Simulation summary

We ran DFT-LDA on O-deficient, Sr-doped monoclinic ZrO2 (P21/c), 6.25% of cation sites holding Sr and 3.12% of O sites empty for charge neutrality (film constrained in plane to the (001) net of the polar phase, biaxially strained by -2%, own lowest-energy orientation, alloy modeled by one Zr30Sr2O62 SQS) (remark: not checked against measurements) and found that its ΔE relative to the polar Pca2_1 film is 12.0 meV per formula unit.